First-principles data

Formula, Space group, Functional, ΔEf [eV per atom]
AuF5Rb2, "P4/mmm, tetragonal", GGA-PBEsol, -1.91